Calculated properties

ordered Ta0.2Nb0.8C (space group #38), keeping the TaNb4N5 lattice by r²SCAN => average distance from each atom to its closest neighbor 2.228 Å, average distance from the C site to its 6 nearest neighbors 2.230 Å
C2GeSi2Sn (space group #44) by PET-OMat-S (machine-learned potential) => ΔHf 0.23 eV per atom
AgCrSSe (space group #160) by PBE => ΔHf -0.35 eV per atom
Au2CuIn3Sn6 (space group #156), under biaxial strain of +1.6% in the (0001) plane by PBEsol => average volume per atom 24.9 Å3/atom
CdO3Zr (space group #221) by MACE-MPA-0 (machine-learned potential) => average volume per atom 14.3 Å3/atom
AlIn3N4 (space group Cm), -1.5% biaxial strain in the (010) plane by HSE06 => computed minimum vertical band gap 1.606 eV
Sr2AlNbO6 (space group P4/mmm) by PET-OMat-S (machine-learned potential) => average volume per atom 12.5 Å3/atom
SrCaCo2O5 (space group Pmmm), -0.8% biaxial strain in the (001) plane by MACE-MPA-0 (machine-learned potential) => energy relative to the unstrained structure 1.208 meV per atom, average in-plane stress (tensile positive) -1.960 GPa
BaS6SnTi2 (space group #123), under an applied pressure of 2 GPa by PBEsol => computed electronic band gap 0.00 eV
CoNi2Pd2 (space group R3m) by AM05 => magnetic moment 0.75 μB per atom
AgZr2 (space group #139) by PBEsol => DOS within ~0.2 eV of EF 0.621 states/eV per atom, average vF 4.180 10⁵ m/s, free-carrier plasma energy averaged over all directions 4.150 eV, free-carrier plasma energy in the ab plane 3.972 eV, c-axis unscreened plasma energy 4.486 eV, ρ × λ (directional average) 14.14 10⁻¹⁶ Ω m²
Fe4Ni7Pt5 (space group #115), strained +1.5% in shear between [100] and [001] by PBEsol => computed electronic band gap 0.00 eV
Ba2Nb2O7 (space group Cmc21), on the lattice of Sr2Nb2O7 by PBEsol => computed electronic band gap 2.42 eV
TaTi3O8 (space group Cmmm) by PBE (remark: doubtful: the smearing may have much effect on the result) => largest atomic spin magnetic moment 0.288 Bohr magnetons
CGe (space group #187) by AM05 (remark: doubtful: it includes the strain energy of another functional's geometry) => ΔHf 1.52 eV per atom
AuBrIK (space group #160), under an applied pressure of 1.5 GPa by PBE => hole effective mass (harmonic mean over directions) 0.328 m0
N8Si3Zr3 (space group #166) by PBE => theoretical density 5.036 g cm⁻³, average distance from each atom to its closest neighbor 1.987 Å, lattice constant a 5.928 Å, c-axis lattice parameter 15.28 Å, average distance from the Si site to its 6 nearest neighbors 1.968 Å
O4TaY (space group #119), under biaxial strain of +2.4% in the (001) plane, other dimensions fixed by r²SCAN => average in-plane stress (tensile positive) 9.428 GPa
BiCs3 (space group #225), keeping the Cs3Sb lattice by PBE => computed minimum vertical band gap 0.718 eV
BrClCsIn (space group #99) by MACE-MPA-0 (machine-learned potential) => lowest optical-branch frequency at the BZ center (negative for an imaginary mode) -46.00 cm^-1
CoAg2Cu (space group Pmm2), -1.5% biaxial strain in the (001) plane by PBEsol => average volume per atom 13.8 Å3/atom
TiMo7 (space group P2/m), +5.4% shear strain between [100] and [010] by PET-OMAD-S (machine-learned potential) => energy relative to the unstrained structure 13.82 meV per atom, shear stress 5.420 GPa
CoPdAgIn (space group F-43m), at 4 GPa by SCAN => magnetic moment 0.48 μB per atom
α-MnTe (space group P63/mmc), spins alternating (10-10) planes by PBE => DOS within ~0.4 eV of EF 0.458 states/eV per atom, largest atomic spin magnetic moment 4.003 Bohr magnetons, energy relative to the FM-initialized state -40.93 meV per Mn atom; vs measured: MnTe (NiAs type, P63/mmc): ordered moment = 5 μB (for Mn)